Pt₃Mg₂Y in P4/mmm, tetragonal; DFT (r2SCAN); plasma frequency ω_p: 6.02 eV; rms electron group velocity at E_F: 9.31 ×10⁵ m/s; product of resistivity and mean free path: 13.3 ×10⁻¹⁶ Ω m²; smallest principal plasma frequency: 4.99 eV; ω_p,max: 6.47 eV; resistivity–mean free path product along the best axis: 12.0 ×10⁻¹⁶ Ω m²
Tl2PtBr2Cl2 in Pmm2; r2SCAN+rVV10 shifted to the HSE06 gap; calculated offset of the absorption onset above the band gap: 2.15 eV; photon energy hν at the 10 per micron onset of direct absorption: 4.76 eV; absorption coefficient at 589 nm from direct transitions: 0.00 per μm; ideal PCE at 0.5 μm absorber thickness (direct transitions only): 0.9 %
Sn₃IrY₃ in C2/m, monoclinic; DFT (r2SCAN); heat of formation: -0.9 eV/atom
RbCe2Br6 in C2/c; hybrid DFT (HSE06); largest absolute integrated magnetization in any Ce atomic sphere: 1.28 Bohr magnetons
anti-K2NiF4-type Bi₂Ba₄O; r2SCAN+rVV10; Ba 5p electron count per atom (filled states): 5.9; occupied Ba 5p band centre relative to the VBM: -13.52 eV; Bi 6s electron count per atom (filled states): 1.8; occupied Bi 6s band centre relative to the VBM: -9.49 eV; Bi 6p electron count per atom (filled states): 4.8; occupied Bi 6p band centre relative to the VBM: -1.01 eV
Pt₂MnMg in Cmmm, orthorhombic; DFT (r2SCAN); Mn quadrupolar coupling constant C_Q (absolute value): 17.3 MHz; highest zero-field quadrupole resonance frequency of the Mn nuclei: 5.19 MHz
YAu2In in P63/mmc; DFT (r2SCAN); shear modulus: 38.7 GPa; Young's modulus: 103 GPa; Poisson's ratio ν: 0.33; volumetric mass density: 11.4 g cm⁻³; bulk modulus (K): 103 GPa; elastic anisotropy index Aᵁ: 0.12
In₂Rb₃CsBr₆ in C2/m, monoclinic; r2SCAN+rVV10; principal component of the electric field gradient at the cesium site: -2.00 ×10²¹ V/m²; EFG asymmetry (Cs): 0.25; Cs quadrupolar coupling constant C_Q (absolute value): 0.166 MHz; highest zero-field quadrupole resonance frequency of the Cs nuclei: 0.035 MHz; principal component of the electric field gradient at the indium site: -0.60 ×10²¹ V/m²; EFG asymmetry (In): 0.52